DFT results

Within PBE, monoclinic Cu2As2O7 (C2, no. 5) (+1% biaxial strain in the (100) plane) (remark: not the ground state) is found to have a density of states within about 0.4 eV of the Fermi level of 0.165 states/eV per atom, a spin polarisation near the Fermi level of 0.59 %, a largest spin moment on one atom of 0.582 μB, an energy relative to the unstrained cell of 1.010 meV/atom and a mean in-plane stress, positive in tension of 1.181 GPa.
lacunar spinel Mo4GaS8 (F-43m, no. 216) was studied in rev-vdW-DF2 (remark: doubtful), where its density of states within about 0.4 eV of the Fermi level equals 0.367 states/eV per atom and its spin polarisation near the Fermi level equals -19.69 %.
Within PBEsol, Cr2MoO9 (Cmmm) is found to have a density of states within about 0.4 eV of the Fermi level of 0.322 states/eV per atom.
Within RPBE, rhombohedral Ni6Al7In2 (R3, no. 146) (-1.2% uniaxial strain along [1-100]) is found to have a density of states within about 0.4 eV of the Fermi level of 0.298 states/eV per atom.